Within r2SCAN-D4/SMD//B3LYP-D4, the aqueous cleavage of the Si-Ge bond of Si(OSiH3)3-GeH3 (a cluster model of SiGe under its native oxide) by F⁻ (3 additional explicit water molecules, 1 M etchant, associative mechanism) (remark: this method missed its lab check) is found to have a Gibbs energy of the reactant complex relative to the separated reactants (25 °C) of 40.3 kJ/mol, a Gibbs energy of the first intermediate relative to the separated reactants (adduct, 25 °C) of 23.6 kJ/mol, a Gibbs energy of the second transition state relative to the separated reactants (Si-Ge breaks, 25 °C) of 42.6 kJ/mol, a Gibbs energy of the second intermediate relative to the separated reactants (with the bond broken and a new group on the center, 25 °C) of 20.5 kJ/mol, a Gibbs energy of the third transition state relative to the separated reactants (Si-O forms, 25 °C) of 36.8 kJ/mol and a Gibbs energy of the third intermediate relative to the separated reactants (with the bond broken and a new group on the center, 25 °C) of 28.1 kJ/mol.